Calculated properties

compound & symmetry & case & theory & remark & surface energy [J/m2] \\
\hline
(001) Ca$_{2}$MnZn$_{2}$As$_{2}$O$_{2}$ surface & I4/mmm & - & DFT (r2SCAN) & - & 0.77 \\
(213) La$_{3}$In$_{4}$Ge surface & I4/mcm & - & r2SCAN+rVV10 & - & 1.07 \\
V13Re2 & P-1 & (101) surface & DFT (r2SCAN) & - & 2.97 \\
(001) Mg$_{2}$Sn$_{2}$AsP$_{3}$ surface & C2 & - & r2SCAN+rVV10 & - & 0.93 \\
(0001) Sc$_{8}$CN$_{3}$ surface & R$\bar{3}$m & - & DFT (r2SCAN) & - & 1.44 \\
(001) Ag$_{2}$InAlSe$_{2}$S$_{2}$ surface & C2 & - & DFT (r2SCAN) & - & 0.43 \\
(210) In$_{2}$V$_{2}$O$_{7}$ surface & Fd$\bar{3}$m & - & DFT (r2SCAN) & perhaps lowered by a distortion & 0.84 \\
(0001) Hf$_{2}$PbC surface & P6$_{3}$/mmc & - & DFT (r2SCAN) & - & 1.46 \\
(110) Y$_{2}$HfO$_{5}$ surface & Cmcm & - & DFT (r2SCAN) & - & 0.89 \\
ZrNb3 & Immm & (001) surface & DFT (r2SCAN) & - & 2.06 \\
(10$\bar{1}$) Y$_{2}$PdGa surface & P2$_{1}$/m & - & DFT (r2SCAN) & - & 0.95 \\
(310) Mg$_{4}$TeS$_{3}$ surface & Pm$\bar{3}$m & - & DFT (r2SCAN) & - & 0.38 \\